Relaxed structures from a DFT study of an ordered monolayer of the sulfonic acid C12H26O3S (R-SO3H → RSO3* + H*, R = dodecyl, H* on a surface anion) on bare tetragonal SrTiO3(001), TiO2-ended

They can include metastable forms, forms that only their symmetry keeps from distorting, and reference structures, such as a clean host or a free molecule. Many lattices were held, and may come from another functional. Learned potentials proposed many of the starting structures, and made any amorphous part.

A slab (36 C, 78 H, 41 O, 3 S, 8 Sr and 12 Ti atoms), relaxed in rev-vdW-DF2 with the first 20 atoms held:
178
Lattice="5.5023 0 0 0 11.0046 0 0 0 48" pbc="T T F"
O 1.368 1.44 1.019
O 4.113 1.425 1.011
O 1.376 4.192 1.007
O 4.133 4.176 1
O 1.368 6.943 1.019
O 4.113 6.927 1.011
O 1.376 9.694 1.007
O 4.133 9.678 1
Ti 2.747 2.672 1.094
Ti 5.495 5.42 1.092
Ti 2.747 8.175 1.094
Ti 5.495 10.922 1.092
Sr 5.501 2.709 2.84
Sr 2.739 5.46 2.839
Sr 5.501 8.211 2.84
Sr 2.739 10.963 2.839
O 5.492 0.015 2.94
O 2.755 2.787 2.94
O 5.492 5.518 2.94
O 2.755 8.289 2.94
O 1.351 1.418 4.821
O 1.347 6.915 4.815
O 4.11 1.366 4.874
O 1.407 4.178 4.945
Ti 5.487 5.496 4.942
O 4.112 6.871 4.866
Ti 2.716 8.21 4.919
Ti 5.47 11.003 4.918
Ti 2.717 2.727 4.958
O 4.162 4.123 4.998
O 4.137 9.625 5.013
O 1.403 9.656 4.95
Sr 2.672 0.078 6.81
Sr 5.473 2.748 6.833
Sr 5.465 8.257 6.795
O 0.107 0.171 6.859
O 2.713 2.645 6.881
Sr 2.736 5.458 6.854
O 0.075 5.658 6.916
O 2.695 8.005 6.897
O 4.027 9.743 8.379
O 1.331 3.977 8.632
O 4.071 4.234 8.674
O 1.268 9.457 8.682
Ti 5.329 0.011 8.77
O 4.243 1.488 8.776
Ti 2.696 8.405 8.772
Ti 0.063 5.326 8.884
O 1.553 1.139 9.002
Ti 2.806 2.831 8.964
O 4.669 7.139 8.956
O 1.904 6.599 9.148
H 5.047 7.63 9.727
H 1.996 0.662 9.774
H 2.351 6.252 9.965
O 3.26 8.752 10.707
O 0.111 5.237 10.834
O 4.993 10.522 10.766
O 2.632 2.896 10.872
O 2.603 0.038 11.109
S 3.664 10.065 11.291
O 3.537 6.251 11.633
O 0.176 7.483 11.805
S 4.97 6.204 11.855
S 2.785 2.802 12.409
H 1.426 0.878 12.662
O 3.997 2.058 12.711
H 0.492 2.391 12.657
C 1.392 1.903 13.05
O 2.68 4.121 12.986
C 3.888 9.795 13.023
H 4.781 9.155 13.106
H 5.135 4.335 13.213
H 2.542 8.123 13.278
H 1.74 9.695 13.317
C 5.335 5.398 13.406
H 4.096 10.806 13.412
H 0.915 5.529 13.557
C 2.647 9.157 13.648
H 3.434 6.027 14.189
C 1.469 1.966 14.582
C 4.463 5.893 14.558
H 4.881 1.537 14.927
H 2.453 1.585 14.917
H 1.417 3.02 14.905
H 4.82 6.87 14.926
H 0.422 0.107 14.972
C 2.734 9.192 15.175
C 0.361 1.17 15.273
H 4.261 3.865 15.255
H 1.604 7.384 15.515
H 3.693 8.749 15.506
H 0.62 8.854 15.479
H 2.747 10.242 15.523
C 4.445 4.864 15.694
C 1.583 8.442 15.842
H 5.439 4.816 16.181
H 2.384 5.184 16.231
C 3.367 5.142 16.741
C 0.442 1.269 16.797
H 1.426 0.893 17.142
H 0.399 2.334 17.098
H 3.85 0.882 17.156
H 3.526 6.14 17.192
H 4.862 10.44 17.186
H 3.16 3.09 17.392
C 1.616 8.507 17.368
C 4.83 0.497 17.501
H 0.532 6.664 17.692
H 2.589 8.12 17.73
H 5.014 8.109 17.667
H 1.572 9.563 17.695
C 3.314 4.088 17.847
C 0.485 7.719 18.027
H 4.297 4.042 18.358
H 1.236 4.373 18.374
C 2.22 4.348 18.882
C 4.889 0.573 19.026
H 2.79 0.172 19.347
H 4.844 1.633 19.345
H 2.363 5.355 19.32
H 0.367 0.19 19.375
H 3.808 9.736 19.373
H 2.026 2.306 19.571
C 0.512 7.767 19.553
C 3.767 10.792 19.702
H 3.908 7.37 19.847
H 4.925 5.922 19.863
H 1.484 7.376 19.915
H 0.469 8.82 19.891
C 2.181 3.312 20.005
C 4.881 6.975 20.204
H 3.17 3.28 20.506
H 0.109 3.611 20.553
C 1.1 3.587 21.05
C 3.801 10.849 21.228
H 1.252 4.597 21.476
H 2.725 8.998 21.538
H 1.7 10.434 21.51
H 3.746 0.899 21.56
H 4.777 10.466 21.589
C 4.911 7.017 21.731
H 0.916 1.55 21.754
C 2.672 10.05 21.878
H 3.801 5.186 22.05
H 2.802 6.646 22.034
H 0.377 6.615 22.087
H 4.882 8.071 22.069
C 1.072 2.56 22.18
C 3.771 6.241 22.388
H 2.066 2.532 22.671
H 4.507 2.859 22.746
C 0 2.836 23.234
C 2.68 10.092 23.405
H 2.62 0.138 23.747
H 0.155 3.847 23.656
H 1.591 8.245 23.669
H 0.575 9.684 23.654
H 3.648 9.704 23.781
H 5.313 0.805 23.94
C 3.805 6.282 23.917
C 1.538 9.289 24.028
H 2.638 4.469 24.241
H 4.763 5.858 24.271
H 1.674 5.964 24.256
H 3.799 7.336 24.254
C 5.486 1.81 24.366
C 2.641 5.526 24.556
H 0.984 1.775 24.837
H 3.42 2.129 24.992
C 4.431 2.104 25.432
C 1.544 9.31 25.555
H 2.69 5.548 25.656
H 4.608 3.083 25.907
H 1.452 10.341 25.937
H 0.711 8.721 25.972
H 2.483 8.891 25.953
H 4.43 1.339 26.224

A slab (36 C, 78 H, 41 O, 3 S, 8 Sr and 12 Ti atoms), relaxed in rev-vdW-DF2 with the first 20 atoms held:
178
Lattice="5.5023 0 0 0 11.0046 0 0 0 48" pbc="T T F"
O 1.368 1.44 1.019
O 4.113 1.425 1.011
O 1.376 4.192 1.007
O 4.133 4.176 1
O 1.368 6.943 1.019
O 4.113 6.927 1.011
O 1.376 9.694 1.007
O 4.133 9.678 1
Ti 2.747 2.672 1.094
Ti 5.495 5.42 1.092
Ti 2.747 8.175 1.094
Ti 5.495 10.922 1.092
Sr 5.501 2.709 2.84
Sr 2.739 5.46 2.839
Sr 5.501 8.211 2.84
Sr 2.739 10.963 2.839
O 5.492 0.015 2.94
O 2.755 2.787 2.94
O 5.492 5.518 2.94
O 2.755 8.289 2.94
O 4.166 4.075 4.844
O 1.428 4.197 4.845
O 1.307 1.452 4.935
Ti 2.757 2.737 4.929
Ti 0.02 5.46 4.913
Ti 2.771 8.254 4.934
O 4.181 9.587 4.858
O 1.434 9.698 4.874
O 4.052 1.336 4.982
O 4.084 6.846 4.965
O 1.32 6.934 4.972
Ti 0.01 10.972 4.962
Sr 0 2.712 6.828
Sr 2.811 5.491 6.77
Sr 0.045 8.312 6.837
O 2.687 2.905 6.913
O 5.448 5.271 6.871
O 2.75 8.42 6.884
O 5.501 10.913 6.889
Sr 2.755 10.994 6.862
O 1.452 6.745 8.405
O 4.177 1.51 8.65
O 4.244 6.997 8.648
O 1.43 1.228 8.684
Ti 0.084 5.655 8.743
Ti 2.892 8.26 8.827
Ti 2.681 2.606 8.861
O 3.941 9.76 8.863
Ti 5.412 0.105 8.956
O 0.91 3.827 9.006
O 3.666 4.429 8.95
O 1.121 9.417 8.95
H 3.283 4.915 9.723
H 0.649 8.982 9.725
H 0.462 3.5 9.848
O 2.383 7.616 10.732
O 2.77 2.639 10.84
O 0.616 5.851 10.768
O 5.497 0.167 10.869
O 0.014 8.179 11.051
O 5.105 3.223 11.313
S 1.053 7.181 11.287
S 3.727 3.457 11.721
O 3.299 4.853 11.748
O 1.676 10.1 12.309
S 0.527 10.989 12.308
H 3.739 10.728 12.748
H 4.59 9.186 12.757
O 0.735 1.266 12.942
C 1.334 6.979 13.029
H 2.205 6.309 13.098
C 4.64 10.22 13.124
H 3.363 1.681 13.165
C 3.523 2.753 13.348
H 5.46 5.371 13.436
H 4.699 6.963 13.411
H 1.605 7.997 13.36
H 1.453 3.308 13.611
C 0.102 6.421 13.741
H 4.51 2.874 13.822
C 2.389 3.325 14.19
H 2.607 4.371 14.461
C 4.759 10.318 14.641
H 4.836 0.374 14.939
H 2.626 10.13 14.93
H 0.188 9.829 14.985
H 2.147 1.403 15.123
H 3.503 8.602 15.063
C 0.234 6.522 15.264
C 3.553 9.676 15.329
C 2.256 2.455 15.446
H 1.16 6.013 15.593
H 3.606 6.386 15.618
H 0.345 7.583 15.56
H 4.459 4.839 15.706
H 0.142 2.732 15.791
H 3.2 2.508 16.027
C 4.536 5.907 15.985
C 1.087 2.799 16.364
H 1.169 3.845 16.715
C 3.587 9.824 16.849
H 3.602 10.9 17.114
H 0.93 0.814 17.205
H 4.534 9.4 17.24
H 1.461 9.574 17.154
H 2.387 8.073 17.259
C 4.589 6.019 17.509
C 2.407 9.144 17.539
C 1.018 1.857 17.569
H 2.456 5.83 17.828
H 4.644 7.085 17.805
H 3.335 4.296 17.871
H 0.02 5.553 17.88
H 4.411 2.089 17.996
H 1.979 1.905 18.12
C 3.39 5.355 18.189
C 5.376 2.151 18.537
H 5.459 3.193 18.901
C 2.433 9.266 19.062
H 2.421 10.337 19.346
H 5.251 0.156 19.365
H 1.281 7.476 19.442
H 3.391 8.859 19.443
H 0.315 8.952 19.364
C 5.346 1.197 19.732
C 3.429 5.418 19.716
C 1.273 8.542 19.741
H 2.187 3.676 20.042
H 1.297 5.205 20.03
H 3.475 6.475 20.043
H 4.365 4.949 20.078
H 3.247 1.436 20.199
H 0.817 1.247 20.261
C 2.235 4.73 20.38
C 4.222 1.488 20.724
H 4.316 2.528 21.091
C 1.295 8.641 21.265
H 4.683 8.296 21.547
H 4.1 10.495 21.546
H 0.164 6.832 21.618
H 2.257 8.24 21.642
H 1.269 9.706 21.566
C 4.204 0.529 21.915
C 2.284 4.771 21.907
C 0.14 7.894 21.929
H 1.037 3.033 22.239
H 0.154 4.566 22.24
H 2.339 5.824 22.244
H 3.221 4.294 22.254
H 5.185 0.573 22.431
H 2.113 0.784 22.409
C 1.094 4.086 22.579
C 3.095 0.823 22.923
H 3.202 1.86 23.295
C 0.145 7.977 23.455
H 3.53 7.637 23.702
H 2.946 9.831 23.728
H 4.507 6.172 23.778
H 1.1 7.571 23.845
H 0.118 9.039 23.766
C 1.154 4.12 24.107
C 4.48 7.229 24.097
C 3.08 10.86 24.107
H 5.355 2.404 24.449
H 2.081 3.621 24.445
H 1.235 5.17 24.445
H 4.513 3.97 24.489
H 4.07 10.877 24.602
H 0.994 0.159 24.664
C 5.448 3.455 24.766
C 1.993 0.173 25.132
H 2.139 1.174 25.57
C 4.476 7.31 25.622
H 0.02 3.469 25.865
H 5.402 6.884 26.043
H 4.408 8.358 25.962
H 1.984 10.446 25.955
H 3.626 6.76 26.057

A slab (36 C, 78 H, 41 O, 3 S, 8 Sr and 12 Ti atoms), relaxed in rev-vdW-DF2 with the first 20 atoms held:
178
Lattice="5.5023 0 0 0 11.0046 0 0 0 48" pbc="T T F"
O 1.368 1.44 1.019
O 4.113 1.425 1.011
O 1.376 4.192 1.007
O 4.133 4.176 1
O 1.368 6.943 1.019
O 4.113 6.927 1.011
O 1.376 9.694 1.007
O 4.133 9.678 1
Ti 2.747 2.672 1.094
Ti 5.495 5.42 1.092
Ti 2.747 8.175 1.094
Ti 5.495 10.922 1.092
Sr 5.501 2.709 2.84
Sr 2.739 5.46 2.839
Sr 5.501 8.211 2.84
Sr 2.739 10.963 2.839
O 5.492 0.015 2.94
O 2.755 2.787 2.94
O 5.492 5.518 2.94
O 2.755 8.289 2.94
O 4.174 4.081 4.845
O 4.185 9.583 4.822
O 4.056 1.342 4.949
Ti 2.757 2.716 4.947
O 1.43 4.207 4.856
Ti 0.002 5.439 4.902
O 4.089 6.841 4.941
Ti 2.766 8.25 4.928
O 1.437 9.7 4.905
O 1.308 1.449 4.973
O 1.331 6.941 5.004
Ti 5.498 10.964 4.971
Sr 2.785 5.473 6.746
Sr 0.008 8.282 6.795
Sr 0.026 2.696 6.868
O 2.728 2.922 6.903
O 5.416 5.303 6.893
O 2.86 8.43 6.881
O 5.391 10.903 6.887
Sr 2.777 10.976 6.892
O 1.429 6.779 8.376
O 1.476 1.257 8.664
O 4.213 1.535 8.68
O 4.198 7.047 8.688
O 1.182 9.522 8.742
Ti 0.003 5.642 8.761
Ti 2.701 8.139 8.807
Ti 2.793 2.587 8.875
O 0.904 3.892 9.015
O 3.684 4.483 8.969
Ti 0.139 10.979 8.964
O 3.811 9.869 9.124
H 3.253 4.938 9.738
H 0.514 3.549 9.877
H 3.365 10.307 9.885
O 0.508 5.961 10.726
O 2.21 7.741 10.715
O 0.078 0.219 10.882
O 2.795 2.666 10.857
O 5.325 8.254 11.167
O 5.113 3.312 11.346
S 0.887 7.296 11.303
S 3.726 3.517 11.735
O 3.254 4.901 11.727
S 0.626 0.057 12.314
O 1.765 10.153 12.306
H 4.652 9.305 12.837
H 3.848 10.87 12.809
O 0.867 1.346 12.922
H 2.13 6.326 13.018
C 1.272 7.017 13.017
H 3.37 1.764 13.21
C 4.74 10.343 13.179
C 3.54 2.837 13.375
H 1.59 8.017 13.361
H 5.405 5.424 13.502
H 4.655 7.022 13.481
H 1.479 3.41 13.662
H 4.536 2.961 13.831
C 0.066 6.477 13.785
C 2.423 3.424 14.228
H 2.652 4.472 14.487
C 4.876 10.461 14.692
H 4.965 0.52 14.98
H 0.302 9.964 15.034
H 2.742 10.292 14.983
H 3.606 8.759 15.117
H 2.178 1.513 15.18
C 0.247 6.598 15.302
C 3.665 9.832 15.384
C 2.3 2.567 15.492
H 1.176 6.082 15.612
H 0.379 7.662 15.578
H 3.628 6.494 15.704
H 4.463 4.938 15.798
H 0.193 2.869 15.857
H 3.251 2.615 16.061
C 4.559 6.009 16.06
C 1.145 2.931 16.42
H 1.24 3.981 16.756
C 3.699 9.98 16.903
H 3.722 0.051 17.168
H 1.57 9.744 17.197
H 0.985 0.958 17.286
H 2.486 8.237 17.315
H 4.641 9.547 17.296
C 1.078 2.006 17.635
C 4.638 6.139 17.582
C 2.51 9.31 17.59
H 0.066 5.66 17.946
H 2.506 5.987 17.919
H 4.714 7.207 17.864
H 3.36 4.441 17.975
H 4.474 2.251 18.065
H 2.041 2.058 18.182
C 3.435 5.503 18.281
C 5.441 2.316 18.603
H 0.026 3.363 18.952
C 2.53 9.443 19.111
H 0.409 9.142 19.405
H 2.522 10.515 19.388
H 5.315 0.333 19.458
H 1.367 7.662 19.502
H 3.484 9.034 19.501
C 5.411 1.379 19.809
C 3.482 5.581 19.806
C 1.362 8.731 19.791
H 1.35 5.392 20.129
H 3.54 6.641 20.123
H 2.224 3.854 20.152
H 4.416 5.106 20.168
H 0.881 1.435 20.338
H 3.312 1.625 20.273
C 2.284 4.911 20.48
C 4.286 1.685 20.797
H 4.381 2.731 21.147
C 1.38 8.844 21.314
H 4.765 8.515 21.594
H 1.358 9.913 21.604
H 4.166 10.705 21.649
H 0.236 7.046 21.682
H 2.338 8.442 21.7
C 4.27 0.745 22.002
C 2.336 4.965 22.007
C 0.218 8.111 21.982
H 0.205 4.777 22.34
H 2.4 6.021 22.335
H 1.077 3.239 22.36
H 3.27 4.483 22.357
H 5.251 0.796 22.515
H 2.18 1.004 22.495
C 1.141 4.296 22.686
C 3.162 1.054 23.007
H 3.268 2.097 23.361
C 0.22 8.21 23.507
H 4.57 6.416 23.847
H 3.603 7.887 23.754
H 0.2 9.275 23.807
H 3.017 10.075 23.845
H 1.171 7.801 23.903
C 3.152 0.106 24.207
C 1.201 4.351 24.214
C 4.549 7.477 24.155
H 1.29 5.406 24.536
H 5.389 2.651 24.583
H 2.125 3.85 24.558
H 4.559 4.224 24.599
H 4.144 0.132 24.697
H 1.068 0.417 24.766
C 5.49 3.707 24.884
C 2.069 0.44 25.23
H 2.215 1.449 25.65
C 4.543 7.573 25.679
H 0.063 3.737 25.982
H 4.483 8.624 26.009
H 3.688 7.033 26.117
H 5.465 7.144 26.106
H 2.064 10.728 26.066

A slab (12 C, 26 H, 19 O, 1 S, 4 Sr and 6 Ti atoms), relaxed in rev-vdW-DF2 with the first 10 atoms held:
68
Lattice="5.5023 0 0 0 5.5023 0 0 0 48" pbc="T T F"
O 1.368 1.44 1.019
O 4.113 1.425 1.011
O 1.376 4.192 1.007
O 4.133 4.176 1
Ti 2.747 2.672 1.094
Ti 5.495 5.42 1.092
Sr 5.501 2.709 2.84
Sr 2.739 5.46 2.839
O 5.492 0.015 2.94
O 2.755 2.787 2.94
O 4.199 1.467 4.797
O 1.436 1.336 4.895
Ti 2.752 2.681 4.931
O 4.057 4.213 4.915
Ti 5.463 5.464 4.934
O 1.316 4.092 5.038
Sr 2.714 5.467 6.842
O 5.358 0.19 6.881
O 2.924 2.603 6.887
Sr 5.458 2.706 6.86
O 1.323 4.08 8.432
O 1.501 1.342 8.742
O 4.084 4.257 8.72
Ti 2.611 2.74 8.807
Ti 5.481 5.367 8.804
O 4.317 1.572 9.25
H 4.796 2.044 9.981
O 2.294 3.301 10.82
O 0.497 5.03 10.786
S 1.033 3.801 11.45
O 0.028 2.76 11.611
H 2.405 0.69 12.18
H 3.586 4.998 12.747
C 1.522 4.41 13.045
C 2.619 5.473 12.99
H 0.588 4.822 13.462
H 3.789 2.414 13.584
H 1.809 3.528 13.638
C 2.677 0.705 14.333
H 4.784 1.21 14.384
H 1.707 1.219 14.489
C 3.806 1.726 14.45
H 4.811 4.25 15.09
H 2.76 5.475 15.16
C 3.727 2.509 15.762
H 2.745 3.022 15.822
H 0.32 3.036 15.883
C 4.838 3.541 15.939
H 0.383 0.531 16.573
H 3.743 1.802 16.615
C 4.743 4.322 17.249
H 3.767 4.847 17.29
H 1.341 4.809 17.411
C 0.368 5.338 17.435
H 1.445 2.322 18.062
H 4.74 3.615 18.1
C 0.258 0.639 18.731
H 4.797 1.184 18.741
H 2.366 1.084 18.925
C 1.403 1.632 18.928
H 2.521 4.125 19.56
H 0.223 5.446 19.593
C 1.292 2.445 20.218
H 0.334 2.999 20.216
C 2.451 3.424 20.409
H 3.412 2.888 20.473
H 1.242 1.754 21.08
H 2.337 4.019 21.328

A slab (12 C, 26 H, 19 O, 1 S, 4 Sr and 6 Ti atoms), relaxed in rev-vdW-DF2 with the first 10 atoms held:
68
Lattice="5.5023 0 0 0 5.5023 0 0 0 48" pbc="T T F"
O 1.368 1.44 1.019
O 4.113 1.425 1.011
O 1.376 4.192 1.007
O 4.133 4.176 1
Ti 2.747 2.672 1.094
Ti 5.495 5.42 1.092
Sr 5.501 2.709 2.84
Sr 2.739 5.46 2.839
O 5.492 0.015 2.94
O 2.755 2.787 2.94
O 1.316 1.45 4.785
O 4.082 1.354 4.906
Ti 2.73 2.689 4.929
O 1.429 4.199 4.902
Ti 0.013 5.468 4.935
O 4.167 4.108 5.049
Sr 0.014 2.72 6.845
O 0.17 0.174 6.879
O 2.57 2.586 6.886
Sr 2.746 5.494 6.857
O 4.099 4.151 8.413
O 4.168 1.43 8.701
O 1.319 4.084 8.716
Ti 2.902 2.736 8.794
Ti 0.008 5.346 8.793
O 1.485 1.267 9.294
H 1.934 0.811 10.057
O 3.242 3.258 10.809
O 4.968 5.053 10.778
S 3.735 4.522 11.435
O 2.694 0.026 11.593
H 0.614 3.143 12.211
H 4.901 1.973 12.755
C 5.38 2.936 13.008
C 4.324 4.04 13.042
H 4.735 4.975 13.46
H 2.295 1.737 13.643
H 3.432 3.76 13.625
H 1.067 0.754 14.425
C 0.586 2.866 14.364
C 1.594 1.726 14.498
H 1.107 3.83 14.535
H 4.087 0.675 15.172
H 5.339 2.787 15.177
C 2.359 1.796 15.821
H 2.885 2.771 15.885
C 3.373 0.672 16.018
H 2.852 5.196 15.974
H 1.639 1.793 16.663
H 0.339 5.094 16.678
C 4.15 0.776 17.329
H 4.69 1.744 17.356
H 4.604 4.174 17.541
C 5.148 5.139 17.54
H 3.439 0.804 18.177
H 2.114 4.039 18.179
H 1.012 0.722 18.818
C 0.454 5.267 18.832
H 0.873 3.159 19.08
C 1.434 4.114 19.051
H 3.911 2.968 19.689
H 5.266 5.331 19.695
C 2.263 4.25 20.328
H 2.835 5.196 20.289
C 3.222 3.079 20.544
H 2.668 2.131 20.647
H 1.583 4.34 21.195
H 3.832 3.211 21.451

A slab (12 C, 26 H, 19 O, 1 S, 4 Sr and 6 Ti atoms), relaxed in rev-vdW-DF2 with the first 10 atoms held:
68
Lattice="5.5023 0 0 0 5.5023 0 0 0 48" pbc="T T F"
O 1.368 1.44 1.019
O 4.113 1.425 1.011
O 1.376 4.192 1.007
O 4.133 4.176 1
Ti 2.747 2.672 1.094
Ti 5.495 5.42 1.092
Sr 5.501 2.709 2.84
Sr 2.739 5.46 2.839
O 5.492 0.015 2.94
O 2.755 2.787 2.94
O 1.329 1.437 4.791
O 4.093 1.36 4.917
Ti 2.725 2.697 4.933
O 1.425 4.191 4.9
Ti 0.007 5.473 4.935
O 4.164 4.113 5.045
Sr 2.739 0.003 6.83
Sr 0.014 2.723 6.831
O 0.177 0.157 6.882
O 2.571 2.598 6.886
O 4.086 4.164 8.397
O 4.2 1.45 8.702
Ti 2.912 2.759 8.812
O 1.297 4.053 8.761
Ti 5.488 5.344 8.806
O 1.538 1.215 9.295
H 2.117 0.635 9.838
O 3.265 3.237 10.778
O 4.896 5.104 10.753
H 0.301 2.413 11.298
S 4.197 4.079 11.608
C 5.496 3 12.182
H 0.822 3.678 12.452
O 3.5 4.691 12.711
H 1.034 0.588 12.937
H 4.202 1.501 13.074
C 5.068 2.124 13.356
C 0.73 1.227 13.787
H 1.613 1.856 14.018
H 4.754 2.769 14.196
H 1.862 4.33 14.516
H 5.01 5.241 14.775
C 0.402 0.35 14.998
C 1.571 4.945 15.386
H 2.459 0.068 15.606
H 0.129 0.995 15.855
H 2.784 2.557 16.034
H 0.414 3.391 16.359
C 1.293 4.029 16.577
C 2.493 3.147 16.927
H 3.363 3.795 17.155
H 3.795 0.785 17.544
H 1.015 4.638 17.459
H 1.403 1.526 17.863
C 2.254 2.195 18.099
C 3.485 1.356 18.442
H 4.331 2.031 18.677
H 1.943 2.777 18.99
H 4.846 4.52 19.028
H 2.446 5.197 19.365
C 3.278 0.385 19.604
C 4.532 5.075 19.932
H 5.362 0.266 20.167
H 2.959 0.947 20.504
H 3.527 3.379 20.868
C 4.336 4.095 21.088
H 5.252 3.515 21.288
H 4.066 4.626 22.016

A slab (24 C, 52 H, 54 O, 2 S, 12 Sr and 18 Ti atoms), relaxed in rev-vdW-DF2 with the first 30 atoms held:
162
Lattice="-5.5023 11.0046 0 -5.5023 -5.5023 0 0 0 48" pbc="T T F"
O -4.134 -4.062 1.019
O -6.871 -1.326 1
O -4.126 -1.311 1.007
O -1.369 -1.326 1
O -6.892 1.425 1.011
O -4.134 1.44 1.019
O -1.39 1.425 1.011
O -9.629 4.192 1.007
O -6.871 4.176 1
O -4.126 4.192 1.007
O -6.892 6.927 1.011
O -4.134 6.943 1.019
Ti -5.51 -0.082 1.092
Ti -8.258 2.672 1.094
Ti -2.755 2.672 1.094
Ti -5.51 5.42 1.092
Ti -8.258 8.175 1.094
Ti -5.51 10.922 1.092
Sr -5.503 -2.794 2.84
Sr -2.763 -0.042 2.839
Sr -5.503 2.709 2.84
Sr -8.266 5.46 2.839
Sr -2.763 5.46 2.839
Sr -5.503 8.211 2.84
O -2.747 -2.715 2.94
O -5.512 0.015 2.94
O -0.01 0.015 2.94
O -8.249 2.787 2.94
O -2.747 2.787 2.94
O -5.512 5.518 2.94
O -1.285 1.448 4.823
O -6.816 1.475 4.829
O -6.799 6.964 4.815
O -6.941 -1.299 4.919
O -1.432 -1.296 4.924
Ti -0.039 -0.027 4.88
O -4.059 1.324 4.902
Ti -8.269 2.699 4.882
O -6.949 4.203 4.945
O -9.562 6.817 4.91
O -4.058 6.832 4.886
O -4.188 -1.418 5.005
Ti -5.538 -0.029 4.955
Ti -2.76 2.702 4.955
O -9.688 4.083 5.016
O -4.177 4.074 5.012
Ti -5.542 5.479 4.954
Ti -8.258 8.198 4.955
Sr -5.526 -2.777 6.844
Sr -5.539 2.715 6.85
Sr -2.802 -0.034 6.858
O -0.101 0.129 6.905
O -5.629 0.158 6.881
O -8.172 2.633 6.902
O -2.583 2.614 6.886
Sr -8.267 5.497 6.891
Sr -2.783 5.452 6.862
O -5.585 5.657 6.868
O -8.132 8.147 6.872
Sr -5.561 8.205 6.898
O -4.156 -1.429 8.44
O -4.178 4.093 8.432
Ti -8.358 2.732 8.728
O -6.922 4.199 8.733
Ti -5.53 10.915 8.725
O -6.901 -1.278 8.773
O -1.419 -1.232 8.785
Ti -5.429 -0.201 8.848
O -4.02 1.345 8.763
Ti -2.949 2.815 8.844
O -9.665 4.1 8.755
O -9.564 6.845 8.791
O -3.979 6.827 8.83
Ti -5.612 5.466 8.86
O -6.786 6.972 8.939
Ti -8.291 8.151 8.881
O -6.691 1.582 9.231
O -1.18 1.532 9.312
H -6.066 -3.322 9.718
H -6.057 2.19 9.672
H -8.031 0.427 10.718
O -3.215 -2.311 10.778
O -4.945 -0.52 10.835
O -3.31 3.291 10.835
O -5.15 4.953 10.76
H -8.092 2.986 11.175
H -2.41 0.401 11.253
S -3.949 -1.314 11.64
S -4.023 4.384 11.582
C -2.862 5.719 11.746
H -7.861 5.528 11.884
H -4.502 7.12 11.979
C -2.689 -0.163 12.16
H -7.51 -0.187 12.313
C -8.15 2.697 12.251
C -3.502 6.939 12.411
H -1.841 -0.805 12.456
H -7.103 2.501 12.552
H -9.737 4.098 12.717
O -4.562 -1.953 12.774
H -1.774 2.333 12.779
O -4.501 3.944 12.866
C -7.83 5.138 12.921
H -4.026 1.32 13.007
C -8.697 3.885 13.039
H -7.11 7.87 13.018
H -6.779 4.852 13.107
C -3.132 0.745 13.305
H -3.652 6.734 13.486
C -2.006 1.719 13.668
H -9.21 6.66 13.654
H -6.698 -1.294 13.919
H -1.08 1.159 13.897
C -8.221 6.235 13.91
C -7.185 7.355 13.996
H -8.765 3.591 14.104
H -3.413 0.129 14.176
H -6.19 6.901 14.174
H -6.101 9.902 14.43
H -6.487 1.048 14.593
H -3.389 3.026 14.674
C -2.365 2.649 14.832
H -2.898 -2.083 14.872
C -6.914 -1.66 14.939
H -8.326 5.783 14.916
C -7.474 8.365 15.108
H -5.931 -1.982 15.333
H -6.193 3.543 15.299
H -2.977 5.249 15.417
C -6.32 9.336 15.357
H -5.401 8.754 15.571
C -6.58 0.756 15.66
H -5.243 -4.635 15.777
C -7.455 -0.494 15.765
H -2.382 2.081 15.781
H -5.551 0.513 15.991
H -7.684 7.812 16.044
H -8.126 2.198 16.143
H -5.716 5.955 16.172
H -1.992 -0.118 16.311
C -6.203 3.187 16.348
C -1.061 -0.686 16.502
C -7.095 1.949 16.466
H -5.159 2.898 16.575
C -5.402 -5.212 16.706
H -7.556 -0.789 16.827
H -9.975 5.212 16.863
H -7.65 4.644 17.052
C -5.683 5.541 17.197
C -6.612 4.329 17.279
H -4.641 5.207 17.354
H -6.738 9.753 17.437
H -7.175 1.657 17.531
H -1.009 1.864 17.736
C -5.605 -4.251 17.876
H -4.751 -3.562 17.983
H -7.064 6.978 18.092
H -5.364 7.507 18.105
C -6.024 6.631 18.211
H -6.629 3.956 18.322
H -5.716 -4.799 18.826
H -5.92 6.255 19.242
